First-principles data

Crystal, Method, W-O distance (new bond in the first product) [Å], W-O Mayer bond order (new bond in the first product), Hirshfeld charge on the W in the first product [e], H-H distance (new bond in the second product) [Å], H-H Mayer bond order (new bond in the second product)
gas-phase protolysis WH2Cp2 + CH3CH(CH3)OH → WH(CH3CH(CH3)O)Cp2 + H2, ωB97X-D3(BJ), 2.03, 0.84, 0.33, 0.76, 1.00